First-principles data

trimethylsilylated α-cristobalite SiO2(101) (2.4 OSiMe3/nm², 2.4 OH/nm²), O atom (in O4Ru; bonded to Ru, and to Si of the surface) of reacted RuO4 (turned into CH3O4Ru (with CH3 from the slab, on Si)), 0.61 nm⁻² coverage by HSE06 ΔSCF on r2SCAN+rVV10 geometries (remark: its lab check passed, but had no case like this; one of several forms of this termination; other products may be lower) -> O 1s core ionization energy (relative to the vacuum level of the surface with no adsorbate, calibrated using one experimental peak) 536.45 eV, ΔBE(O 1s) vs. the substrate peak -0.78 eV